Calculated properties

(dimethylamino)trimethylsilane adsorbed on β-Si$_{3}$N$_{4}$(0001) surface terminated with 6.0 Si-H and 6.0 NH groups per nm² (simulation cell cross-section 1.50 nm²) was studied in r²SCAN+rVV10, where its change in the cell's dipole moment on adsorption (positive if its positive end points outward) equals 0.12 e Å, its ZPE correction to E$_{ads}$ equals 0.03 eV and its harmonic-limit adsorption entropy at 250 °C, 1 bar equals -182 J/(mol K).